Relaxed structures from a DFT study of interstitial O near the interface of Al2O3 on Si(001)

They can include metastable forms and reference structures, such as a clean host or a free molecule. Learned potentials proposed many of the starting structures, and made any amorphous part.

A periodic cell (Al54H4O94Si104, charge -2), relaxed in r2SCAN:
256
Lattice="10.8885 0 0 0 10.8885 0 0.0498 0.3116 31.9149" pbc="T T T"
Si 2.665 3.089 0.1
O 1.245 4.062 0.179
O 3.982 6.968 0.183
Si 8.305 2.543 0.538
Si 5.137 5.853 0.538
Si 5.966 10.344 0.454
Si 0.16 5.216 0.561
Si 10.706 0.465 0.728
Si 7.722 8.703 0.652
Si 2.962 8.094 0.784
Si 4.056 4.137 1.748
Si 6.822 1.255 1.809
Si 1.5 1.618 1.847
Si 9.474 4.12 1.896
Si 1.326 6.827 1.879
Si 6.781 6.939 1.865
Si 9.492 9.659 1.857
Si 4.243 9.623 1.955
Si 5.453 2.761 3.078
Si 2.764 0.122 3.168
Si 2.721 5.466 3.216
Si 8.145 5.54 3.189
Si 10.884 8.255 3.177
Si 8.181 0.073 3.319
Si 10.892 2.793 3.26
Si 5.487 8.23 3.353
Si 6.786 4.136 4.514
Si 1.395 9.62 4.523
Si 4.113 1.463 4.553
Si 9.549 1.454 4.635
Si 1.356 4.167 4.614
Si 4.067 6.844 4.6
Si 9.521 6.904 4.566
Si 6.843 9.594 4.686
Si 0.042 0.073 5.935
Si 2.742 2.803 5.941
Si 8.161 2.828 5.94
Si 5.455 5.496 5.928
Si 0.01 5.557 5.948
Si 2.722 8.248 5.925
Si 5.455 0.111 5.965
Si 8.206 8.235 6.004
Si 1.386 1.438 7.314
Si 6.822 1.469 7.333
Si 4.096 4.168 7.306
Si 9.533 4.188 7.306
Si 1.375 6.913 7.323
Si 6.814 6.862 7.318
Si 4.085 9.609 7.302
Si 9.579 9.623 7.323
Si 8.211 0.101 8.675
Si 5.455 2.837 8.682
Si 10.898 2.812 8.665
Si 2.753 5.542 8.668
Si 8.19 5.537 8.692
Si 0.035 8.28 8.693
Si 5.459 8.254 8.668
Si 2.735 10.964 8.683
Si 4.099 1.457 10.016
Si 1.378 4.184 10.017
Si 9.547 6.935 10.036
Si 6.843 9.62 10.024
Si 9.55 1.462 10.075
Si 6.829 4.183 10.057
Si 4.113 6.893 10.057
Si 1.375 9.627 10.084
Si 5.504 0.135 11.357
Si 2.728 2.804 11.371
Si 8.161 2.816 11.436
Si 0.027 5.573 11.363
Si 5.521 5.571 11.435
Si 2.746 8.252 11.417
Si 8.195 8.28 11.427
Si 10.902 10.989 11.467
Si 4.145 4.135 12.687
Si 9.525 4.254 12.708
Si 4.166 9.65 12.676
Si 6.813 1.443 12.836
Si 1.389 1.484 12.805
Si 1.366 6.894 12.781
Si 9.502 9.645 12.848
Si 6.889 6.932 12.853
Si 2.812 5.482 14.01
Si 10.832 2.909 14.061
Si 5.521 8.396 14.11
Si 2.843 10.964 14.065
Si 5.434 2.826 14.169
Si 8.262 5.541 14.23
Si 10.867 8.248 14.167
Si 8.136 11.004 14.285
Si 4.14 6.943 15.262
Si 1.429 4.161 15.374
Si 1.42 9.655 15.375
Si 9.486 1.631 15.532
Si 6.815 4.164 15.538
Si 4.085 1.445 15.576
Si 9.586 6.921 15.689
Si 6.749 9.663 15.742
Si 0.441 0.578 16.444
Si 2.147 2.26 16.599
Si 5.682 5.877 16.649
Si 2.67 8.124 16.617
Si 0.513 5.791 16.759
Si 7.968 8.082 17.046
Si 5.578 0.425 17.136
Si 7.949 2.715 17.062
O 1.568 7.005 17.16
O 6.856 6.87 17.289
O 6.958 1.374 17.541
H 4.887 5.332 17.765
O 3.601 8.714 17.784
H 0.11 0.277 17.862
O 0.429 5.034 18.204
O 2.218 2.356 18.259
O 8.528 8.742 18.404
O 8.297 3.368 18.473
O 5.164 0.393 18.766
Al 1.637 0.879 19.332
Al 1.053 3.652 19.276
O 1.55 10.055 19.276
Al 7.025 0.894 19.455
Al 3.772 8.285 19.452
O 8.788 0.626 19.632
O 2.497 4.694 19.611
O 5.48 7.661 19.553
O 0.343 2.068 19.678
O 5.404 4.754 19.828
Al 1.177 6.078 19.765
O 7.944 5.638 19.88
Al 6.277 6.191 20.026
O 2.279 7.499 19.995
Al 8.664 9.634 19.952
O 10.719 7.244 20.105
Al 7.679 3.797 20.172
O 6.601 2.335 20.322
O 6.92 10.15 20.299
Al 0.896 8.819 20.37
Al 4.428 0.212 20.469
O 2.886 1.065 20.58
Al 3.907 4.469 20.599
O 0.252 4.723 20.567
Al 9.854 1.603 20.66
Al 9.164 6.636 20.743
O 4.306 9.397 20.728
O 10.212 9.674 20.79
Al 6.058 8.697 21.009
O 8.136 8.128 21.116
O 9.1 3.136 21.18
O 4.15 3.062 21.626
O 6.098 6.723 21.756
O 5.283 0.752 21.92
O 3.434 5.547 22.017
O 10.689 0.968 22.057
Al 2.799 1.984 22.105
Al 5.869 2.538 22.085
O 6.96 4.103 22.054
O 1.412 9.274 22.115
Al 10.525 4.439 22.185
O 1.525 3.221 22.337
O 9.13 5.677 22.255
Al 10.651 10.072 22.525
Al 4.676 6.527 22.766
O 6.281 9.186 22.769
O 7.396 1.719 22.913
Al 8.245 8.494 22.933
Al 6.716 10.978 22.927
Al 8.368 3.156 22.992
Al 2.216 4.699 23.019
Al 7.268 5.593 23.131
O 0.766 5.664 23.067
O 10.039 8.332 23.185
O 8.45 10.297 23.153
O 4.004 8.028 23.266
O 2.206 1.007 23.422
Al 2.456 8.853 23.432
O 10.11 3.177 23.48
Al 0.449 1.801 23.609
O 5.305 2.76 23.947
O 5.524 5.588 23.955
Al 0.058 7.034 23.989
O 7.685 7.159 23.95
O 7.988 4.366 24.334
Al 5.006 9.244 24.29
O 10.789 10.881 24.262
O 3.033 4.116 24.424
O 5.768 10.892 24.512
O 1.492 7.927 24.587
Al 4.784 4.237 24.717
O 3.249 9.86 24.706
Al 9.15 10.593 24.804
Al 5.105 1.488 25.124
Al 2.199 0.517 25.22
O 1.086 2.112 25.388
O 10.288 6.161 25.366
O 8.463 9.146 25.528
Al 8.916 5.066 25.635
Al 7.414 7.707 25.648
O 5.719 8.297 25.606
O 3.495 1.666 25.801
Al 2.373 3.22 25.973
O 8.491 0.739 26.06
Al 2.034 8.489 26.237
O 5.919 2.169 26.53
O 4.516 4.434 26.467
O 1.883 4.959 26.474
O 7.78 6.133 26.455
O 1.557 10.253 26.562
O 3.502 7.495 26.706
O 9.938 4.233 26.848
Al 0.343 5.72 26.938
Al 3.387 5.762 27.03
Al 7.368 1.481 27.149
O 0.82 7.508 27.131
Al 8.197 9.86 27.22
Al 5.2 8.154 27.378
O 7.317 8.351 27.563
Al 4.763 2.94 27.733
O 9.891 9.799 27.652
Al 9.739 2.959 28.032
O 2.911 3.098 28.01
Al 0.59 10.773 28.035
O 7.076 10.955 28.132
O 7.997 2.727 28.155
Al 7.657 6.676 28.181
O 5.75 6.663 28.274
Al 10.594 8.276 28.256
O 4.718 9.495 28.296
O 10.579 1.448 28.468
O 9.475 7.012 28.593
O 0.59 5.297 28.72
O 4.634 1.458 28.791
O 3.361 5.582 28.8
O 5.662 3.928 28.935
O 2.085 0.386 29.1
Al 5.493 10.813 29.058
Al 2.051 4.381 29.177
O 8.02 5.316 29.293
O 0.694 9.267 29.252
Al 5.036 5.529 29.408
Al 2.995 1.828 29.521
Al 7.339 3.728 29.52
Al 9.861 5.467 29.622
O 9.842 3.571 29.704
O 1.465 2.885 29.963
Al 10.806 2.118 30.221
Al 1.588 10.187 30.379
H 3.17 4.384 30.808
O 5.745 10.77 30.79
O 5.666 5.692 30.997
O 0.417 0.464 31.092
O 7.497 3.186 31.148
O 10.33 6.09 31.181
H 8.185 8.604 31.19
O 3.386 2.08 31.265
O 2.419 9.301 31.517
O 9.729 1.96 31.902

A periodic cell (Al54H4O94Si104, charge -2), relaxed in r2SCAN:
256
Lattice="10.8885 0 0 0 10.8885 0 0.0498 0.3116 31.9149" pbc="T T T"
O 9.382 1.541 0.231
O 1.438 4.253 0.178
O 3.835 6.981 0.175
Si 5.992 10.439 0.431
Si 8.166 2.575 0.618
Si 0.19 5.269 0.604
Si 5 5.902 0.586
Si 10.523 0.481 0.681
Si 2.704 8.043 0.723
Si 7.639 8.712 0.703
Si 2.486 3.168 0.853
Si 3.722 10.127 0.98
Si 6.7 1.33 1.909
Si 9.4 4.19 1.875
Si 6.607 7.021 1.927
Si 9.429 9.66 1.897
Si 1.228 1.582 2.017
Si 4.035 4.333 2.088
Si 1.27 6.826 2.062
Si 2.746 0.124 3.027
Si 5.399 2.807 3.235
Si 8.059 5.614 3.18
Si 5.192 8.471 3.168
Si 10.795 8.283 3.253
Si 8.105 0.109 3.353
Si 10.73 2.907 3.354
Si 2.653 5.592 3.484
Si 1.379 9.665 4.493
Si 4.012 1.446 4.557
Si 6.773 4.198 4.578
Si 9.426 6.929 4.612
Si 6.697 9.582 4.616
Si 9.46 1.479 4.693
Si 1.269 4.189 4.724
Si 4.082 7.018 4.661
Si 0.015 0.107 5.931
Si 5.391 0.12 5.961
Si 2.665 2.787 5.981
Si 8.107 2.865 6.006
Si 5.41 5.566 5.951
Si 10.807 5.595 6.012
Si 2.672 8.327 5.972
Si 8.093 8.282 5.992
Si 6.745 1.489 7.345
Si 4.045 4.194 7.297
Si 1.317 6.962 7.34
Si 9.515 9.648 7.298
Si 4.029 9.663 7.349
Si 1.321 1.449 7.364
Si 9.473 4.216 7.372
Si 6.761 6.902 7.356
Si 2.682 0.109 8.732
Si 8.16 0.125 8.671
Si 10.845 2.834 8.706
Si 5.394 2.867 8.692
Si 2.699 5.566 8.665
Si 8.13 5.572 8.733
Si 5.401 8.286 8.697
Si 10.854 8.316 8.7
Si 4.053 1.49 10.043
Si 1.337 4.209 10.033
Si 6.803 9.644 10.036
Si 9.494 1.474 10.093
Si 6.773 4.2 10.075
Si 4.061 6.907 10.068
Si 9.503 6.962 10.058
Si 1.318 9.643 10.102
Si 5.465 0.158 11.368
Si 2.685 2.831 11.391
Si 8.112 2.832 11.449
Si 5.471 5.588 11.45
Si 10.874 5.596 11.377
Si 2.695 8.262 11.427
Si 8.152 8.302 11.444
Si 10.853 0.115 11.485
Si 4.106 4.15 12.704
Si 9.486 4.265 12.716
Si 4.128 9.659 12.674
Si 1.351 1.496 12.814
Si 6.777 1.453 12.85
Si 1.327 6.905 12.799
Si 6.851 6.943 12.861
Si 9.467 9.653 12.867
Si 2.777 5.495 14.022
Si 10.8 2.921 14.066
Si 5.484 8.406 14.11
Si 2.809 10.968 14.067
Si 5.399 2.835 14.177
Si 8.227 5.55 14.239
Si 10.833 8.255 14.186
Si 8.105 11.012 14.294
Si 4.112 6.952 15.266
Si 1.405 4.163 15.379
Si 1.394 9.659 15.386
Si 9.464 1.635 15.532
Si 6.781 4.167 15.543
Si 4.068 1.436 15.575
Si 9.564 6.912 15.704
Si 6.729 9.655 15.741
Si 0.418 0.584 16.449
Si 2.134 2.256 16.59
Si 2.65 8.129 16.626
Si 5.649 5.88 16.651
Si 0.5 5.786 16.774
Si 7.929 2.715 17.049
Si 7.948 8.071 17.05
Si 5.574 0.411 17.126
O 1.549 7.008 17.175
O 6.833 6.86 17.3
O 6.951 1.366 17.529
H 4.842 5.349 17.766
O 3.601 8.711 17.782
H 0.097 0.284 17.87
O 2.23 2.341 18.248
O 0.448 5.016 18.216
O 8.51 8.73 18.409
O 8.282 3.361 18.46
O 5.186 0.355 18.762
Al 1.66 0.856 19.321
Al 1.097 3.625 19.269
O 1.565 10.033 19.27
Al 7.04 0.874 19.437
Al 3.788 8.275 19.446
O 5.493 7.651 19.541
O 8.804 0.605 19.61
O 2.549 4.668 19.581
O 0.37 2.047 19.676
O 5.467 4.72 19.813
Al 1.213 6.051 19.754
O 7.973 5.633 19.858
Al 6.307 6.185 19.988
O 2.304 7.475 19.988
Al 8.677 9.623 19.952
O 10.745 7.211 20.09
Al 7.665 3.788 20.154
O 6.608 2.304 20.314
O 6.933 10.146 20.325
Al 0.915 8.789 20.357
O 2.933 1.051 20.542
Al 4.467 11.072 20.464
Al 9.863 1.594 20.637
Al 3.957 4.436 20.573
O 0.328 4.688 20.581
Al 9.18 6.633 20.721
O 4.324 9.372 20.736
O 10.232 9.642 20.78
Al 6.077 8.671 21.011
O 9.108 3.128 21.142
O 8.154 8.115 21.108
O 4.195 3.045 21.627
O 6.13 6.704 21.727
O 5.284 0.731 21.94
O 10.683 0.939 22.036
O 6.987 4.082 22.038
O 3.465 5.515 21.984
Al 2.866 1.932 22.086
Al 5.905 2.509 22.083
O 1.435 9.222 22.101
Al 10.536 4.447 22.172
O 9.152 5.676 22.234
O 1.583 3.152 22.353
Al 10.683 10.042 22.514
Al 4.708 6.489 22.734
O 6.305 9.153 22.77
O 7.438 1.683 22.872
Al 8.277 8.465 22.926
Al 6.748 10.945 22.914
Al 8.396 3.13 22.959
Al 2.262 4.654 22.995
O 0.809 5.625 23.062
Al 7.3 5.575 23.109
O 8.477 10.261 23.149
O 10.069 8.297 23.173
O 2.23 0.909 23.34
O 4.047 7.979 23.263
O 10.136 3.171 23.431
Al 2.501 8.815 23.407
Al 0.497 1.799 23.53
O 5.571 5.571 23.922
O 5.402 2.742 23.969
Al 0.107 7.011 23.966
O 7.711 7.139 23.954
O 10.832 10.825 24.241
O 8.016 4.343 24.311
Al 5.048 9.206 24.294
O 3.115 4.086 24.392
O 5.832 10.855 24.515
O 1.547 7.885 24.578
Al 4.861 4.225 24.718
O 3.303 9.817 24.673
Al 9.186 10.579 24.788
Al 2.222 0.468 25.134
Al 5.147 1.446 25.108
O 1.116 2.092 25.269
O 10.302 6.146 25.331
O 8.481 9.14 25.542
Al 8.938 5.046 25.609
O 5.749 8.28 25.65
O 3.52 1.594 25.686
Al 7.443 7.681 25.652
Al 2.389 3.181 25.868
O 8.543 0.777 26.002
Al 2.08 8.44 26.233
O 1.931 5.02 26.37
O 4.651 4.483 26.457
O 7.819 6.108 26.465
O 1.627 10.21 26.514
O 5.884 2.081 26.598
O 9.95 4.212 26.819
O 3.555 7.481 26.795
Al 0.379 5.714 26.867
Al 3.451 5.727 27.007
Al 7.417 1.467 27.106
O 0.836 7.485 27.114
Al 8.239 9.8 27.232
Al 5.274 8.135 27.45
O 7.361 8.299 27.599
Al 4.697 2.893 27.729
O 2.861 3.086 27.659
O 9.916 9.749 27.687
Al 0.644 10.702 27.945
Al 9.782 2.922 27.995
O 7.122 10.932 28.071
O 10.728 1.447 28.166
O 8.055 2.656 28.192
Al 7.748 6.613 28.205
Al 10.668 8.24 28.305
O 5.825 6.63 28.372
O 4.804 9.471 28.41
O 0.658 5.206 28.627
O 9.548 6.962 28.641
O 3.403 5.409 28.81
O 4.592 1.445 28.938
O 5.659 3.858 28.939
Al 2.093 4.202 28.87
Al 5.621 10.816 29.074
O 1.878 0.533 29.156
O 0.855 9.288 29.151
O 8.152 5.171 29.251
Al 5.063 5.469 29.431
Al 7.329 3.649 29.511
Al 9.99 5.356 29.611
O 10.197 3.381 29.674
Al 0.442 1.932 29.83
Al 3.158 1.43 29.958
O 1.987 2.857 30.043
Al 1.599 10.163 30.5
O 6.076 10.977 30.74
O 0.297 0.536 31.054
O 5.477 5.572 31.087
O 7.475 3.238 31.158
O 10.413 6.027 31.155
H 8.112 8.631 31.237
O 3.07 11.13 31.347
O 1.688 8.773 31.506
H 3.487 2.83 31.792

A periodic cell (Al54H4O94Si104), relaxed in r2SCAN:
256
Lattice="10.8885 0 0 0 10.8885 0 0.0498 0.3116 31.9149" pbc="T T T"
O 1.722 4.409 0.166
O 3.981 7.008 0.201
Si 8.263 2.567 0.537
Si 0.328 5.287 0.532
Si 5.098 5.86 0.545
Si 5.984 10.364 0.476
Si 10.55 0.355 0.696
Si 7.695 8.687 0.651
Si 2.987 8.132 0.851
H 3.383 3.18 1.356
Si 6.823 1.29 1.849
Si 1.339 1.514 1.817
Si 9.569 4.14 1.808
Si 1.357 6.882 1.945
Si 6.775 6.918 1.869
Si 9.431 9.604 1.912
Si 4.192 4.26 2.025
Si 4.293 9.645 1.989
Si 2.816 0.175 3.149
Si 5.569 2.799 3.224
Si 8.229 5.557 3.15
Si 0.012 8.29 3.228
Si 0.005 2.835 3.259
Si 2.718 5.542 3.338
Si 8.181 0.097 3.35
Si 5.525 8.242 3.38
Si 1.424 9.685 4.53
Si 4.13 1.507 4.589
Si 9.577 1.47 4.648
Si 6.909 4.19 4.573
Si 9.542 6.922 4.589
Si 1.366 4.174 4.656
Si 4.108 6.903 4.669
Si 6.86 9.611 4.72
Si 0.072 0.108 5.958
Si 5.463 0.126 5.988
Si 2.76 2.827 5.984
Si 8.227 2.853 5.988
Si 5.509 5.529 5.955
Si 0.018 5.572 5.977
Si 2.746 8.311 5.955
Si 8.228 8.254 6.029
Si 6.844 1.492 7.34
Si 4.132 4.198 7.32
Si 1.395 6.946 7.327
Si 4.103 9.646 7.345
Si 9.604 9.646 7.335
Si 1.405 1.464 7.351
Si 9.569 4.212 7.359
Si 6.84 6.894 7.356
Si 2.75 0.103 8.718
Si 8.229 0.122 8.685
Si 0.037 2.835 8.706
Si 5.479 2.858 8.694
Si 2.778 5.574 8.672
Si 8.209 5.559 8.724
Si 0.053 8.301 8.707
Si 5.476 8.279 8.697
Si 4.12 1.485 10.034
Si 1.406 4.215 10.033
Si 6.862 9.646 10.04
Si 9.562 1.481 10.093
Si 6.843 4.201 10.075
Si 4.128 6.916 10.074
Si 9.566 6.96 10.054
Si 1.388 9.646 10.102
Si 5.519 0.157 11.369
Si 2.746 2.828 11.384
Si 0.044 5.596 11.375
Si 5.531 5.589 11.447
Si 2.756 8.268 11.433
Si 8.208 8.302 11.441
Si 0.022 0.115 11.48
Si 8.172 2.833 11.45
Si 4.155 4.157 12.698
Si 9.537 4.274 12.714
Si 4.177 9.67 12.68
Si 1.399 1.502 12.808
Si 6.824 1.461 12.847
Si 1.373 6.913 12.797
Si 6.898 6.95 12.858
Si 9.513 9.662 12.862
Si 2.818 5.5 14.018
Si 10.841 2.925 14.062
Si 5.525 8.409 14.11
Si 2.845 10.974 14.069
Si 5.438 2.843 14.171
Si 8.268 5.559 14.234
Si 10.868 8.259 14.181
Si 8.145 11.018 14.291
Si 4.139 6.964 15.265
Si 1.436 4.175 15.375
Si 1.421 9.665 15.383
Si 9.491 1.65 15.53
Si 6.812 4.186 15.532
Si 4.089 1.457 15.567
Si 9.585 6.93 15.703
Si 6.758 9.668 15.736
Si 0.444 0.594 16.439
Si 2.15 2.269 16.587
Si 5.675 5.894 16.648
Si 2.663 8.13 16.627
Si 0.51 5.792 16.766
Si 7.939 2.733 17.041
Si 5.583 0.425 17.106
Si 7.961 8.089 17.056
O 1.567 7.003 17.18
O 6.841 6.885 17.308
O 6.96 1.381 17.515
H 4.865 5.346 17.752
O 3.597 8.723 17.79
H 0.122 0.309 17.864
O 2.203 2.352 18.25
O 0.418 5.025 18.211
O 8.508 8.749 18.423
O 8.256 3.379 18.462
O 5.177 0.384 18.737
Al 1.636 0.863 19.318
Al 1.091 3.633 19.259
O 1.53 10.041 19.276
Al 7.028 0.91 19.415
O 2.537 4.697 19.544
Al 3.751 8.297 19.458
O 8.79 0.638 19.616
O 5.458 7.667 19.573
O 0.364 2.06 19.718
Al 1.182 6.072 19.726
O 5.483 4.726 19.797
O 7.944 5.668 19.847
Al 6.284 6.212 20.002
O 2.265 7.495 19.994
Al 8.652 9.668 19.951
Al 7.599 3.821 20.131
O 10.706 7.229 20.084
O 6.58 2.314 20.318
O 6.901 10.194 20.314
Al 4.461 0.21 20.435
Al 0.877 8.803 20.356
O 2.915 1.05 20.535
Al 3.948 4.463 20.524
O 0.34 4.694 20.585
Al 9.835 1.626 20.652
Al 9.121 6.701 20.697
O 4.301 9.405 20.731
O 10.197 9.669 20.803
Al 6.051 8.726 20.999
O 9.061 3.169 21.138
O 8.089 8.166 21.107
O 4.167 3.077 21.576
O 6.105 6.685 21.761
O 5.223 0.763 21.948
O 3.438 5.547 21.94
O 6.928 4.098 22.041
O 10.6 0.963 22.103
Al 2.906 1.916 22.083
Al 5.855 2.533 22.066
Al 10.416 4.522 22.115
O 1.399 9.234 22.106
O 9.076 5.741 22.212
O 1.593 3.127 22.356
Al 10.668 10.045 22.534
Al 4.658 6.514 22.74
O 6.261 9.185 22.774
O 7.355 1.724 22.927
Al 2.187 4.704 22.888
Al 8.214 8.499 22.929
Al 8.338 3.158 22.953
O 0.734 5.658 23.008
Al 6.683 10.98 22.965
Al 7.226 5.607 23.092
O 10.006 8.311 23.169
O 8.421 10.288 23.239
O 3.986 8.012 23.262
O 2.227 0.948 23.374
Al 0.502 1.943 23.431
O 10.096 3.256 23.393
Al 2.42 8.801 23.428
O 5.193 2.748 23.942
O 5.488 5.593 23.964
Al 10.915 7.008 23.951
O 7.658 7.161 23.954
O 7.947 4.364 24.295
Al 4.964 9.215 24.297
O 10.9 10.711 24.304
O 2.977 4.236 24.373
O 5.672 10.876 24.517
O 1.468 7.856 24.583
Al 4.738 4.245 24.708
O 3.161 9.778 24.767
Al 9.227 10.517 24.839
Al 1.996 0.446 25.137
Al 4.959 1.463 25.1
O 0.967 2.133 25.23
O 10.278 6.107 25.329
Al 8.877 5.043 25.588
Al 7.395 7.687 25.646
O 5.695 8.287 25.627
O 8.519 9.078 25.604
Al 2.274 3.215 25.71
O 3.337 1.684 25.785
O 8.537 0.691 26.068
Al 2.027 8.459 26.212
O 5.847 2.084 26.492
O 4.43 4.341 26.486
O 7.768 6.109 26.454
O 1.855 4.797 26.589
O 1.523 10.235 26.612
O 3.467 7.415 26.748
O 9.888 4.181 26.79
Al 0.294 5.659 26.887
Al 7.32 1.402 27.076
Al 3.356 5.69 27.103
O 0.807 7.437 27.124
Al 8.218 9.787 27.262
Al 5.171 8.097 27.389
O 7.274 8.305 27.604
Al 4.743 2.886 27.715
O 9.89 9.776 27.778
Al 9.684 2.902 27.955
O 7.95 2.655 28.088
Al 0.607 10.737 28.078
O 7.096 10.897 28.122
Al 7.627 6.636 28.176
O 2.898 2.97 28.286
O 5.686 6.576 28.258
Al 10.617 8.221 28.277
O 4.712 9.407 28.367
O 10.651 1.473 28.465
O 9.456 6.987 28.623
O 0.481 5.182 28.67
O 4.745 1.36 28.758
O 5.663 3.86 28.914
O 3.29 5.438 28.909
Al 1.92 4.264 29.049
Al 5.562 10.708 29.065
O 0.797 9.196 29.232
O 2.089 0.422 29.257
O 7.969 5.294 29.31
Al 5.019 5.437 29.41
Al 3.217 1.712 29.532
Al 7.357 3.659 29.485
Al 9.805 5.43 29.613
O 9.704 3.504 29.653
Al 10.638 2.057 30.228
O 1.244 3.039 30.387
Al 1.546 10.139 30.432
O 5.721 10.784 30.816
O 5.546 5.59 31.029
O 0.276 0.377 31.062
O 3.47 2.485 31.126
O 7.446 3.177 31.145
O 10.455 6.021 31.128
H 8.193 8.623 31.189
O 2.382 9.381 31.647
O 9.63 1.899 31.88
Si 2.166 3.119 31.862
